Density: calculated and measured

Tl2Fe3S4 (Ibam). Calculations give 6.02 g/cm³ with r²SCAN. Experiment gives 6.15 g/cm³ (Cs2Mn3S4 type, X-ray density, X-ray diffraction).

NaBrO3 (P213). Calculations give 3.373 g/cm³ with GGA-PBEsol, 3.38 g/cm³ with r²SCAN, 3.14 g/cm³ with GGA-PBE and 3.47 g/cm³ with r2SCAN+rVV10. Experiment gives 3.339 g/cm³ (cubic, X-ray density), 3.34 g/cm³ (290.7 K) and 3.3 g/cm³.

hydroboracite (CaMgB6O8(OH)6·3H2O). Calculations give 2.19 g/cm³ with r²SCAN. Measurements give 2.167 g/cm³ (hydroboracite, 293 K).

Na2Ta4O11 (R-3c). Calculations give 7.69 g/cm³ with r2SCAN+U, 7.69 g/cm³ with r²SCAN and 7.74 g/cm³ with r2SCANh. Experiment gives 7.706 g/cm³ (natrotantite, calculated from X-ray cell).

InBr (Cmcm). Calculations give 4.73 g/cm³ with GGA-PBE, 5.021 g/cm³ with rev-vdW-DF2, 4.776 g/cm³ with HSE, 4.97 g/cm³ with r²SCAN and 5.342 g/cm³ with GGA-PBEsol. Experiment gives 4.96 g/cm³ (orthorhombic) and 4.98 g/cm³.

Ba3Pb5 (Cmcm). Calculations give 8.044 g/cm³ with r²SCAN and 7.92 g/cm³ with GGA-PBE. Experiment gives 8.39 g/cm³ (Pu3Pd5 type, X-ray diffraction).

rock-salt TiC (Fm-3m). Calculations give 4.93 g/cm³ with r2SCAN+rVV10, 5.127 g/cm³ with LDA, 4.94 g/cm³ with revTPSS, 4.91 g/cm³ with r²SCAN and 5.026 g/cm³ with GGA-PBEsol. In the lab it is 4.9 g/cm³ (fibre).

eulytine (Bi4Si3O12). Calculations give 6.774 g/cm³ with GGA-PBEsol, 6.74 g/cm³ with r²SCAN, 6.87 g/cm³ with r2SCAN+rVV10 and 6.65 g/cm³ with HSE. In the lab it is 6.6 g/cm³ (eulytite).